Calculations on SiH₄* on Ru(10-15) at an acac precoverage of 1.8 nm⁻² (1.69 nm² cell, acac: acetylacetonate) with r²SCAN+rVV10//rev-vdW-DF2 (remark: the same calculation in rev-vdW-DF2 missed its lab check on clean surfaces; an adsorbed state may be short-lived; it may split as it lands) yield an Ead (negative = bound) of -3.66 eV. With r²SCAN+rVV10, we obtain for the ligand transfer F* + SiF2Cl2 → Cl* + SiF3Cl, which hands Cl to a top Hf atom (originally bonded to 5 F and 3 O) on fluorinated monoclinic HfO2(-111), with 18.3 F per nm² (1.31 nm² cell) (remark: the starting site has a lower form; the surface is metastable, as it has a lower form) a Cl-Hf separation at the saddle point (bond formed in the reaction) of 2.73 Å, a Si-F separation at the saddle point (bond formed in the reaction) of 1.79 Å, a Si-Cl separation at the saddle point (bond broken in the reaction) of 2.29 Å, a F-Hf separation at the saddle point (bond broken in the reaction) of 2.12 Å and a lower bound for the TS imaginary mode (magnitude) of 77 cm⁻¹. Calculations on one Cl atom on free-standing monolayer 1H-MoS2 with two S vacancies, one in each face and as close as they can be (where it lands) with RPBE-D3(0) on r²SCAN+rVV10 geometries yield a net spin magnetisation of 1 Bohr magnetons. With HSE06 ΔSCF on r²SCAN+rVV10 geometries, we obtain for an N atom (in a molecule with no bond to the surface; bonded to 2 H and C; accepting an H bond from O) of intact adsorbed (3-aminopropyl)triethoxysilane on hydroxylated α-Al₂O₃(0001) slab carrying 15.3 bridging OH groups per square nanometer of surface (surface coverage 0.73 nm⁻²) (remark: its lab check passed, but had no case like this) a N 1s core ionization energy (relative to the vacuum level of the surface with no adsorbate, calibrated using one experimental peak) of 403.88 eV. With optB88-vdW//rev-vdW-DF2, we obtain for the elementary step Si₂H₆* → SiH₃SiH₂* + H* on I-covered Mo(321) with 6.3 preadsorbed I atoms per nm² (1.11 nm² surface supercell) (remark: the same calculation in rev-vdW-DF2 missed its lab check on clean surfaces' barriers; the layer rearranges into a higher form than its reference, and a lower one may exist; an adsorbate has partly split; an adsorbed state may be short-lived; it may split as it lands; the saddle is mainly another motion than the bond's breaking) an activation energy from the adsorbed reactant of 0.20 eV. With harmonic transition-state theory on RPBE//rev-vdW-DF2, we obtain for the reaction Rh(EtCp)(cod)* → Rh(cyclo[CH2CH2CHCHCH2CHCHCH])(EtCp)* + H* on Rh(111) precovered with 1.3 (EtCp) per nm² (1.57 nm² cell, cod: 1,5-cyclooctadiene) (remark: any barrier to entering the layer is left out; may be too fast, as any rise to the separated fragments isn't counted) a log10 of the reactive uptake coefficient at 300 °C, excluding site blocking by the layer of -19.7. With PBEsol on HSE06 geometries, we obtain for As on Si's site next to vanadium (V, which isn't a vacancy) on Si's site in 4H-SiC (P63mc) (4H polytype, charge 0, spin 1, on the hexagonal site of Si and the quasi-cubic site of Si, about Cs symmetry, nucleus: Si with 4 C at 1.84 to 1.90 Å, 3.09 Å from the atom with the most spin, mean of 2 alike) a net spin within the atom's Voronoi cell of 0.013 electrons. Calculations on one Mo adatom at the A step of Pd(111), the step with a square microfacet with transition-state theory on PBEsol (remark: the same calculation in r2SCAN+rVV10 missed its lab check on barriers; the adatom is metastable, as it's lower once it enters or rearranges the surface; functionals disagree on its spin) yield a k_edge per path for hopping along the step foot (T = 25 °C) of 0.0053 s⁻¹, a k_edge per path for hopping along the step foot (T = 100 °C) of 5.2 s⁻¹, a k_edge per path for hopping along the step foot (T = 250 °C) of 14000 s⁻¹ and a k_edge per path for hopping along the step foot (T = 400 °C) of 1.1e+06 s⁻¹. Calculations on wurtzite Al₀.₈₃₃Mg₀.₀₈₃Hf₀.₀₈₃N, 180° domain wall, (11-20) wall plane (armchair polarity-inversion boundary, single sample of random alloy occupancy over 240 sites) with LDA on r²SCAN+rVV10 geometries (remark: not checked against measurements) yield a domain wall energy per unit area of 271 mJ/m² and an average Peierls-type barrier for one-step motion of a flat domain wall of 222 mJ/m². With r²SCAN+rVV10, we obtain for Sr-Ti codoped zincblende GaN with 16.7% and 16.7% of the cations replaced, respectively (fully relaxed, single Ga₃₂Sr₈Ti₈N₄₈ SQS) an effective coordination number (ECN) of N of 3.4 and a mean bond length of nitrogen atoms of 1.962 Å. With HISS, we obtain for an O vacancy with added N near the interface of monoclinic HfO2(001) on amorphous SiO2 (5.9 Å into the monoclinic HfO2 from interface 1) (remark: one site in one model; the same calculation in HSE06 missed its lab check) a thermodynamic transition level ε(+4/+3) referenced to the valence band maximum of monoclinic HfO₂ of 1.42 eV, a thermodynamic transition level ε(+3/+2) referenced to the valence band maximum of monoclinic HfO₂ of 1.60 eV, a thermodynamic transition level ε(+2/+1) referenced to the valence band maximum of monoclinic HfO₂ of 2.09 eV and a thermodynamic transition level ε(+1/-1) referenced to the valence band maximum of monoclinic HfO₂ of 2.69 eV. With ωB97M-V//ωB97X-D3(BJ), we obtain for the gas-phase protolysis Mo(CH2CHCH2)Cp(CO)2 + (CH3)3CNH2 → Mo((CH3)3CNH)Cp(CO)2 + CH3CHCH2 (remark: this method missed its lab check on activation energies) an activation enthalpy ΔH‡ at 298 K for the singlet pathway from isolated reactants of 131.1 kJ mol⁻¹. Calculations on a C atom (bonded to 2 H, C and Si) of intact adsorbed Si(nPr)(OMe)3 on TiN(100) (clean surface) (surface coverage 0.56 nm⁻²) with r²SCAN ΔSCF on r²SCAN+rVV10 geometries (remark: not checked against measurements; the hole is probably overscreened in this small cell) yield a core-level C 1s binding-energy shift (relative to C bonded to 2 H, C and Si in gaseous Si(nPr)(OMe)3, after adding the adsorbate-free surface's work function) of -1.64 eV and a final-state (screening) part of the C 1s shift (relative to C bonded to 2 H, C and Si in gaseous Si(nPr)(OMe)3, after adding the adsorbate-free surface's work function) of -1.70 eV. With HSE06 on r²SCAN geometries, we obtain for an In atom (bonded to 6 O at 2.08 to 2.30 Å) in amorphous In-Ga-Zn oxide (In:Ga:Zn = 2:3:1) (defect-free, quenched sample 3) (remark: such values missed their lab check, which had only other elements; a learned potential made the glass) a nuclear quadrupole interaction constant C_Q(¹¹⁵In) of -170 MHz. With RPBE//rev-vdW-DF2, we obtain for the reaction Al(iPr-amd)Cl* → AlCl* + iPr-amd* on Al-terminated NiAl(100) (iPr-amd: N,N'-diisopropylacetamidinate) (remark: DFT didn't follow the whole path) an activation energy from the adsorbed reactant of 0.92 eV. With r2SCAN, we obtain for an O atom (bonded to 4 In; 3.14 Å from the defect) at an O vacancy holding two H (charge +2; as one H on metal and a hydroxyl; the missing O was bonded to 4 In; nearest metals In at 2.2 Å, In at 2.2 Å, In at 2.2 Å, In at 2.7 Å and In at 3.8 Å) in amorphous ternary oxide containing indium and gallium in a mole ratio of 3 to 1 (remark: such values missed their lab check; a learned potential made the glass; the sign means little, as η is near 1) a ¹⁷O quadrupolar coupling constant C_Q of 1.88 MHz and an electric field gradient asymmetry parameter of 0.90.